DFT results

rubidium tantalum tungsten nitride (Rb4Ta5W10N20) (Amm2) by r2SCAN+rVV10 => bulk modulus B_0 225 GPa